DFT results

compound	case	theory	remark	result
amorphous HfO2 with 6.7 OH per nm²	MoO2Cl2 adsorbed on a full inhibitor layer of butanethiol (bound by BuSH + OH* → C4H9S* + H2O; 3.3 per nm²), 1.19 nm² cell, gas at 10 Pa	transition-state theory on r²SCAN+rVV10	not checked against measurements; one patch of a glass that a learned potential made; with estimated vibrations	log10(equilibrium coverage) of the molecularly adsorbed species at 400 °C, as a fraction of sites and with reactions neglected -4.9
clean C54-TiSi2(001) surface	(1,3-cyclohexadiene)(p-cymene)ruthenium adsorbed, supercell area 1.57 nm², p_gas = 10 Pa	transition-state theory on optB88-vdW//r²SCAN+rVV10	not checked against measurements; the adsorbed molecule has a nearly broken bond; the slab has a lower form	log10(equilibrium coverage) of the molecularly adsorbed species at 250 °C, as a fraction of sites and with reactions neglected 0.0
clean Ru(0001)	H2O adsorbed on a full inhibitor layer of butylphosphonic acid (bound by BuPO3H2 → PC4H10O3* + ½ H2; 5.7 per nm²), supercell area 1.57 nm², p_gas = 10 Pa	transition-state theory on optB88-vdW//r²SCAN+rVV10	r2SCAN+rVV10 missed its lab check on layers' densities and losses; includes a rearrangement of the surface	log10(equilibrium coverage) of the molecularly adsorbed species at 250 °C, as a fraction of sites and with reactions neglected -8.1
clean Cu(100)	H2 adsorbed, supercell area 1.01 nm², p_gas = 10 Pa	transition-state theory on rev-vdW-DF2//r²SCAN+rVV10	this method missed its lab check on desorption	log10(equilibrium coverage) of the molecularly adsorbed species at 250 °C, as a fraction of sites and with reactions neglected -10.1
adsorbate-free Si(100) with p(2×2) dimer buckling	B2H6 adsorbed, supercell area 1.18 nm², p_gas = 10 Pa	transition-state theory on r²SCAN+rVV10	-	log10(equilibrium coverage) of the molecularly adsorbed species at 250 °C, as a fraction of sites and with reactions neglected -7.5
amorphous TiO2 film surface with an areal OH density of 4.1/nm²	MoO2Cl2 adsorbed on a full inhibitor layer of butanethiol (bound by BuSH + OH* → C4H9S* + H2O; 2.7 per nm²), less one molecule per cell,, supercell area 1.46 nm², p_gas = 10 Pa	transition-state theory on optB88-vdW//r²SCAN+rVV10	not checked against measurements; one patch of a glass that a learned potential made; with estimated vibrations	log10(equilibrium coverage) of the molecularly adsorbed species at 400 °C, as a fraction of sites and with reactions neglected -3.0
amorphous Si3N4 film surface with NH2 and NH site densities of 4.3 and 4.3 nm⁻², respectively	(1,3-cyclohexadiene)(p-cymene)ruthenium adsorbed on a full inhibitor layer of acetic acid (bound by AcOH + NH2* → C2H3O2* + NH3; 4.3 per nm²), less one molecule per cell,, supercell area 1.16 nm², p_gas = 10 Pa	transition-state theory on HSE06-D3(BJ)//r²SCAN+rVV10	not checked against measurements; one patch of a glass that a learned potential made; the slab has a lower form; with estimated vibrations	log10(equilibrium coverage) of the molecularly adsorbed species at 250 °C, as a fraction of sites and with reactions neglected -5.9
clean W(110)	MoCl5 adsorbed on a full inhibitor layer of trichloro(propyl)silane (bound by Si(nPr)Cl3 → SiC3H7* + 3 Cl*; 1.3 per nm²), supercell area 1.48 nm², p_gas = 10 Pa	transition-state theory on r²SCAN+rVV10	not checked against measurements; the inhibitors move aside, over an unknown barrier; with estimated vibrations	log10(equilibrium coverage) of the molecularly adsorbed species at 400 °C, as a fraction of sites and with reactions neglected 0.0
amorphous SiO2 film surface with an areal OH density of 4.1/nm²	butylamine adsorbed, supercell area 1.45 nm², p_gas = 10 Pa	transition-state theory on optB88-vdW//r²SCAN+rVV10	not checked against measurements; one patch of a glass that a learned potential made; the slab has a lower form	log10(equilibrium coverage) of the molecularly adsorbed species at 250 °C, as a fraction of sites and with reactions neglected -0.3
amorphous MoO3 with 4.1 OH per nm² (a model of molybdenum's native oxide)	acetylacetone (enol) adsorbed, 1.46 nm² cell, gas at 10 Pa	transition-state theory on r²SCAN+rVV10	not checked against measurements; a structure isn't fully relaxed; one patch of a glass that a learned potential made	log10(equilibrium coverage) of the molecularly adsorbed species at 250 °C, as a fraction of sites and with reactions neglected -4.7
bare TiN(100) slab	MoF6 adsorbed on a full inhibitor layer of aniline (bound by aniline → C6H6N* + ½ H2; 4.5 per nm²), less one molecule per cell,, supercell area 1.78 nm², p_gas = 10 Pa	transition-state theory on optB88-vdW//r²SCAN+rVV10	not checked against measurements; it binds more strongly between the inhibitors; the adsorbed precursor is ionized, so this holds only at about one per cell; with estimated vibrations	log10(equilibrium coverage) of the molecularly adsorbed species at 400 °C, as a fraction of sites and with reactions neglected -2.1
amorphous InGaZnO4 film surface with an areal OH density of 6.9/nm²	tricarbonyl(trimethylenemethane)ruthenium adsorbed, supercell area 1.16 nm², p_gas = 10 Pa	transition-state theory on optB88-vdW//r²SCAN+rVV10	not checked against measurements; one patch of a glass that a learned potential made; the slab has a lower form	log10(equilibrium coverage) of the molecularly adsorbed species at 250 °C, as a fraction of sites and with reactions neglected -4.9
clean Mo(110)	p-toluidine adsorbed, supercell area 1.12 nm², p_gas = 10 Pa	transition-state theory on rev-vdW-DF2//r²SCAN+rVV10	this method missed its lab check on desorption	log10(equilibrium coverage) of the molecularly adsorbed species at 250 °C, as a fraction of sites and with reactions neglected 0.0
hydroxylated w-ZnO(0001) with 5.6 bridging OH nm⁻²	tetrakis(dimethylamido)hafnium adsorbed, supercell area 1.08 nm², p_gas = 10 Pa	transition-state theory on HSE06-D3(BJ)//r²SCAN+rVV10	not checked against measurements; includes a rearrangement of the surface; the polar slab has an unscreened field	log10(equilibrium coverage) of the molecularly adsorbed species at 250 °C, as a fraction of sites and with reactions neglected 0.0
monoclinic ZrO2(-111), hydroxylated (4.5 bridging OH per nm²)	tetrakis(dimethylamido)zirconium adsorbed on a full inhibitor layer of bis(dimethylamino)dimethylsilane (bound by SiMe2(NMe2)2 + H* → SiC4H12N* + C2H7N; 2.3 per nm²), less one molecule per cell,, supercell area 1.33 nm², p_gas = 10 Pa	transition-state theory on r²SCAN+rVV10	not checked against measurements; with estimated vibrations	log10(equilibrium coverage) of the molecularly adsorbed species at 250 °C, as a fraction of sites and with reactions neglected -1.9